Computed values

We ran DFT (LDA) on CdAl₄Sb₄Se (space group No. 160) (uniaxial [112̄0] strain of +2.4%, laterally clamped) and found that its electron band mass is 0.08 m0.
We ran DFT-PBEsol on ordered Mg₀.₅Zn₀.₅S₀.₂₅Te₀.₇₅ (space group No. 160) and found that its electron band mass is 0.13 m0.
We ran DFT (LDA) on Mg6TiO8 (space group Fm-3m) (+2% uniaxial strain along [001]) (remark: doubtful) and found that its electron band mass is 2.66 m0.
When dimagnesium tricarbide (space group No. 58) ((001)-plane biaxial strain: -2%) is calculated with rSCAN, the electron band mass is 0.47 m0.
When C₂H₈FN₄O₄P (space group No. 9) (ε_[001] = -1.5%, uniaxial) is calculated with HSE06+D3, the electron band mass is 3.14 m0.
When Cs₃Rb₂CuBiSb (space group No. 160) (under 4 GPa pressure) is calculated with GLLB-SC, the electron band mass is 0.52 m0.
We ran r²SCAN+D3(BJ) on POCl3 (space group Pmn21) and found that its electron band mass is 1.56 m0.
We ran LAK on SrMoSe₄ (space group No. 141) and found that its electron band mass is 0.53 m0.
We ran r²SCAN+D3(BJ) on ordered Sn₂Ge₂H₃Cl₅ (space group No. 2) and found that its electron band mass is 0.88 m0.
When Lu₂C₂N₄O (space group No. 15) is calculated with DFT-PBEsol (remark: doubtful), the electron band mass is 0.99 m0.
When ε-tellurium(IV) iodide (ε_[001] = +1.5%, uniaxial) is calculated with r²SCAN+D3(BJ), the electron band mass is 1.13 m0.
We ran vdW-DF3-opt1 on cadmium carbodiimide (space group No. 166) ((0001)-plane biaxial strain: -1.6%) and found that its electron band mass is 0.70 m0.
When α-plumbous oxide (space group No. 129) (ε_[100] = +1%, uniaxial) is calculated with DFT (LDA), the electron band mass is 0.30 m0.
We ran vdW-DF-cx on elemental nitrogen (space group No. 71) and found that its electron band mass is 2.56 m0.
When Cu₂MnHfS₄ (space group No. 42) is calculated with HISS, the electron band mass is 0.92 m0.
When NaClF₆ (space group No. 166) is calculated with DFT (LDA) (remark: doubtful), the electron band mass is 1.33 m0.
When Pb4CdS3Se2 (space group I4mm) is calculated with mTASK, the electron band mass is 0.22 m0.
When BiAsTe (space group No. 62) is calculated with DFT (r2SCAN), the electron band mass is 0.33 m0.
We ran TASK on RbLi₂BrCl₂ (space group No. 71) (ε_[010] = -1.6%, uniaxial) and found that its electron band mass is 0.47 m0.
When PbSr₄O₅ (space group No. 12) is calculated with DFT-PBEsol (remark: doubtful), the electron band mass is 1.67 m0.
When FrAgSnCl₂F₄ (space group No. 5) ((001)-plane biaxial strain: -0.8%) is calculated with DFT (r2SCAN), the electron band mass is 0.61 m0.
We ran mBJ on MgGa₂SnN₄ (space group No. 25) and found that its electron band mass is 0.22 m0.
We ran rSCAN on PdPtSe₂O₆ (space group No. 2) and found that its electron band mass is 1.51 m0.
When C₂N₂Te₃ (space group No. 62) ((100)-plane biaxial strain: +2.4%) is calculated with rev-vdW-DF2, the electron band mass is 0.61 m0.
We ran DFT (r2SCAN) on CsO₂I (space group No. 15) (remark: doubtful) and found that its electron band mass is 1.08 m0.
We ran HSE06+D3(BJ) on C₅H₁₀CdN₄O₄S₂ (space group No. 19) (under 2 GPa pressure) and found that its electron band mass is 3.10 m0.
We ran MGGAC on carborundum (space group No. 156) ((112̄0)-plane biaxial strain: +2%) and found that its electron band mass is 0.36 m0. Experiment gives unstrained SiC (α, wurtzite, P63mc) an electron mass of 0.6 m_e.
When perfluoromethane (space group No. 36) is calculated with PBEsol+D3, the electron band mass is 2.36 m0.
We ran DFT-PBEsol on PbCdSnS₃ (space group No. 156) (remark: doubtful) and found that its electron band mass is 0.25 m0.
When wurtzite cadmium(II) selenide (space group No. 186) (uniaxial [11̄00] strain of +2.4%, laterally clamped) is calculated with DFT-PBEsol, the electron band mass is 0.05 m0. In the lab, unstrained CdSe (P63mc) shows an electron mass of 0.13 m_e (at Γ).
We ran HISS on C₁₈H₁₀Br₂N₂ (space group No. 14) (remark: doubtful) and found that its electron band mass is 3.09 m0.
When Pb2SnTiO6 (space group P4mm) is calculated with DFT (r2SCAN), the electron band mass is 0.51 m0.